Computed values

Compound; Case; Method; Remark; Result
HF2⁻ attack on a Ge(OH)2F-SiH3 cluster representing SiGe with Ge–Si bond rupture in aqueous medium; 3 further explicit waters, etchant at 1 mol/L, associative path; PBE0-D3(BJ)/SMD//B3LYP-D4; "this method missed its lab check; the change with temperature is unreliable; B3LYP-D4 and ωB97M-V disagree, so the saddle may be misplaced; ωB97M-V's barriers for Ge and SiGe are far above those from measured etch rates"; log₁₀(k_TST/s⁻¹) per bond (80 °C, [etchant] = 1 M) -11.9
aqueous cleavage of the P-O bond of PO(OH)2-OPO(OH)2 (a cluster model of phosphosilicate glass) by F⁻; 3 further explicit waters, etchant at 1 mol/L, associative path; PBE0-D3(BJ)/SMD//B3LYP-D4; "this method missed its lab check; the change with temperature is unreliable"; log₁₀(k_TST/s⁻¹) per bond (80 °C, [etchant] = 1 M) -0.5
the aqueous cleavage of the Ge-O bond of Ge(OH)2F-OSiH3 (a cluster model of SiGe's oxide) by F⁻; 3 further explicit waters, etchant at 1 mol/L, associative path; ωB97M-V/C-PCM//B3LYP-D4; "this method missed its lab check; the change with temperature is unreliable"; log₁₀(k_TST/s⁻¹) per bond (80 °C, [etchant] = 1 M) 4.2
Si-Si oxidation by HO2⁻(aq) at Si(OH)2-Si (edge of H-passivated Si10 cage, Si(100) cluster model); 3 further explicit waters, etchant at 1 mol/L, multistep oxidation; LC-ωPBE-D3(BJ)/SMD//B3LYP-D4; "this method missed its lab check; the change with temperature is unreliable"; log₁₀(k_TST/s⁻¹) per bond (80 °C, [etchant] = 1 M) 5.5
Si–C scission (cluster: SiF3-CH3, model for: low-k SiCOH, etchant: aq. F⁻); 1 further explicit water, etchant at 1 mol/L, associative path; LC-ωPBE-D3(BJ)/SMD//B3LYP-D4; "this method missed its lab check; the change with temperature is unreliable; with so few waters the separated reactants lie too high, so the etchant seems too reactive"; log₁₀(k_TST/s⁻¹) per bond (80 °C, [etchant] = 1 M) -6.6
acetic acid-induced In–As scission in In(OH)2(H2O)-AsH2 (a cluster mimicking InAs) in aqueous medium; 3 further explicit waters, etchant at 1 mol/L, a path on which the metal first binds the new group; PBE0-D3(BJ)/SMD//B3LYP-D4; "this method missed its lab check; the change with temperature is unreliable; the metal has fewer neighbors than in many solids, so may react far more easily than its film; the metal may hold too few waters; ωB97M-V's barriers on metals are below measured ones"; log₁₀(k_TST/s⁻¹) per bond (80 °C, [etchant] = 1 M) 0.0
reaction in which peracetic acid oxidizes the Ge–Si bond of the SiGe model cluster Ge(SiH3)2F–SiH3 in water; 3 further explicit waters, etchant at 1 mol/L, multistep oxidation; r2SCAN-D4/SMD//B3LYP-D4; "this method missed its lab check; the change with temperature is unreliable; ωB97M-V's barriers for Ge and SiGe are far above those from measured etch rates"; log₁₀(k_TST/s⁻¹) per bond (80 °C, [etchant] = 1 M) 2.0
Si–N bond cleavage by aqueous H2F3⁻ in the silicon nitride cluster model Si(NH2)3-NH2; 3 further explicit waters, etchant at 1 mol/L, associative path; r2SCAN-D4/SMD//B3LYP-D4; "this method missed its lab check; the change with temperature is unreliable; ωB97M-V's Si-N barriers are far below those from measured etch rates"; log₁₀(k_TST/s⁻¹) per bond (80 °C, [etchant] = 1 M) 9.5
NH3-assisted hydrolysis of the Si–H bond of the silicon cluster model SiH(SiH3)2-H in aqueous solution; 3 further explicit waters, etchant at 1 mol/L, associative path; ωB97M-V/C-PCM//B3LYP-D4; "this method missed its lab check; the change with temperature is unreliable"; log₁₀(k_TST/s⁻¹) per bond (80 °C, [etchant] = 1 M) -3.4
hydrolysis of the Si–Ge bond in the SiGe cluster model SiH(SiH3)2-GeH3 by H2O in aqueous solution; 3 further explicit waters, in pure water, direct path with no adduct; ωB97M-V/C-PCM//B3LYP-D4; "this method missed its lab check; the change with temperature is unreliable; ωB97M-V's barriers for Ge and SiGe are far above those from measured etch rates"; "lg(k/s⁻¹) per bond from Eyring theory in pure H2O at 80 °C -9.5; lg(k/s⁻¹) per bond from Eyring theory in pure H2O at 160 °C -6.8"
Si-N bond breaking by H3PO4(aq) in SiCN modeled as a Si(NH2)3-N(CH3)SiH3 cluster; 3 further explicit waters, etchant at 1 mol/L, associative path; ωB97M-V/C-PCM//B3LYP-D4; "this method missed its lab check; the change with temperature is unreliable; probably overstates the barrier, as another protonated group would leave first; ωB97M-V's Si-N barriers are far below those from measured etch rates"; "log₁₀(k_TST/s⁻¹) per bond (80 °C, [etchant] = 1 M) 3.6; log₁₀(k_TST/s⁻¹) per bond (160 °C, [etchant] = 1 M) 5.2"
Si-C bond breaking by OH⁻ in the water-solvated Si(OSiH3)2(OH)-CH3 cluster model of a low-permittivity organosilicate; 3 further explicit waters, etchant at 1 mol/L, associative path; r2SCAN-D4/SMD//B3LYP-D4; "this method missed its lab check; the change with temperature is unreliable"; log₁₀(k_TST/s⁻¹) per bond (80 °C, [etchant] = 1 M) -7.9
Si–Si bond cleavage in the silicon cluster model SiH2(SiH3)-SiH3 by HF and acetic acid in aqueous solution; 3 further explicit waters, etchant at 1 mol/L, its parts already together, associative path; LC-ωPBE-D3(BJ)/SMD//B3LYP-D4; "this method missed its lab check; the change with temperature is unreliable"; log10(k_Eyring/s⁻¹) per bond at 80 °C with 1 mol/L pre-associated etchant -5.2
aqueous SiF3-H + H2O reaction (Si-H cleavage); 3 further explicit waters, in pure water, associative path; DLPNO-CCSD(T)/CBS//B3LYP-D4 plus ωB97M-V/SMD solvation; "this method missed its lab check; the change with temperature is unreliable"; "lg(k/s⁻¹) per bond from Eyring theory in pure H2O at 80 °C 0.6; lg(k/s⁻¹) per bond from Eyring theory in pure H2O at 160 °C 1.4"
cleavage of the Si–Cl bond in Si(OH)3-Cl by aqueous HF; 3 further explicit waters, etchant at 1 mol/L, direct path with no adduct; DLPNO-CCSD(T)/CBS//B3LYP-D4 plus ωB97M-V/SMD solvation; "this method missed its lab check; the change with temperature is unreliable"; log₁₀(k_TST/s⁻¹) per bond (80 °C, [etchant] = 1 M) 3.5
hydrolysis of the Ge–Si bond in the SiGe cluster model GeH3-SiH3 by H2O in aqueous solution; 3 further explicit waters, in pure water, direct path with no adduct; r2SCAN-D4/SMD//B3LYP-D4; "this method missed its lab check; the change with temperature is unreliable; ωB97M-V's barriers for Ge and SiGe are far above those from measured etch rates"; "lg(k/s⁻¹) per bond from Eyring theory in pure H2O at 80 °C -17.1; lg(k/s⁻¹) per bond from Eyring theory in pure H2O at 160 °C -12.8"
HF2⁻-induced gallium–nitrogen bond scission in [Ga(OH)3–NH2]⁻(aq) (a molecular model of GaN under basic conditions); 3 further explicit waters, etchant at 1 mol/L, a path on which the metal first binds the new group; PBE0-D3(BJ)/SMD//B3LYP-D4; "this method missed its lab check; the change with temperature is unreliable; continuum solvation is poor at so high a charge; the metal has fewer neighbors than in many solids, so may react far more easily than its film; the metal may hold too few waters; ωB97M-V's barriers on metals are below measured ones"; log₁₀(k_TST/s⁻¹) per bond (80 °C, [etchant] = 1 M) 10.2
aqueous cleavage of the Si-O bond of Si(OH)2-O in the ring Si(OH)2O(SiH2O) (a cluster model of strained SiO2) by acid hydrolysis with H3O⁺; 3 further explicit waters, etchant at 1 mol/L, associative path; DLPNO-CCSD(T)/CBS//B3LYP-D4 plus ωB97M-V/SMD solvation; "this method missed its lab check; the change with temperature is unreliable; probably too high, as the hydronium must stay beside the bond"; "log₁₀(k_TST/s⁻¹) per bond (80 °C, [etchant] = 1 M) 3.1; log₁₀(k_TST/s⁻¹) per bond (160 °C, [etchant] = 1 M) 2.9"
OH⁻ attack on a Ti(OH)3-OTi(OH)3 cluster representing TiO2 with Ti–O bond rupture in aqueous medium; 3 further explicit waters, etchant at 1 mol/L, hydrolysis; PBE0-D3(BJ)/SMD//B3LYP-D4; "this method missed its lab check; the change with temperature is unreliable; the metal has fewer neighbors than in many solids, so may react far more easily than its film; the metal may hold too few waters; ωB97M-V's barriers on metals are below measured ones; forms with a further bridge, which can be much lower, were left out"; log₁₀(k_TST/s⁻¹) per bond (80 °C, [etchant] = 1 M) 6.6
aqueous cleavage of the B-N bond of B(NH2)(OH)-NHB(NH2)2 (a cluster model of boron nitride) by OH⁻; 3 further explicit waters, etchant at 1 mol/L, associative path; LC-ωPBE-D3(BJ)/SMD//B3LYP-D4; "this method missed its lab check; the change with temperature is unreliable"; log₁₀(k_TST/s⁻¹) per bond (80 °C, [etchant] = 1 M) -2.3
aqueous cleavage of the Si-Si bond of SiH-Si at a corner of a ten-atom cage cut from silicon and capped with H, as on a (111) face (a cluster model of silicon) by HF; 3 further explicit waters, etchant at 1 mol/L, associative path; LC-ωPBE-D3(BJ)/SMD//B3LYP-D4; "this method missed its lab check; the change with temperature is unreliable"; log₁₀(k_TST/s⁻¹) per bond (80 °C, [etchant] = 1 M) -9.8
In-N bond breaking by HCl(aq) in InN modeled as an In(OH)2(H2O)-NHIn(OH)2(H2O) cluster; 3 further explicit waters, etchant at 1 mol/L, its parts already together, a path on which the metal first binds the new group; ωB97M-V/C-PCM//B3LYP-D4; "this method missed its lab check; the change with temperature is unreliable; the metal has fewer neighbors than in many solids, so may react far more easily than its film; the metal may hold too few waters; ωB97M-V's barriers on metals are below measured ones; forms with a further bridge, which can be much lower, were left out"; log10(k_Eyring/s⁻¹) per bond at 80 °C with 1 mol/L pre-associated etchant 3.7
HF-induced Ge-Ge bond breaking in GeF3-GeH3 (a germanium cluster model) in water; 3 further explicit waters, etchant at 1 mol/L, associative path; ωB97M-V/C-PCM//B3LYP-D4; "this method missed its lab check; the change with temperature is unreliable; ωB97M-V's barriers for Ge and SiGe are far above those from measured etch rates"; log₁₀(k_TST/s⁻¹) per bond (80 °C, [etchant] = 1 M) -15.9
the aqueous cleavage of the Si-C bond of Si(CH2SiH3)2(OH)-CH2SiH3 (a cluster model of SiC or SiCO) by F⁻; 3 further explicit waters, etchant at 1 mol/L, associative path; ωB97M-V/C-PCM//B3LYP-D4; "this method missed its lab check; the change with temperature is unreliable"; log₁₀(k_TST/s⁻¹) per bond (80 °C, [etchant] = 1 M) -9.3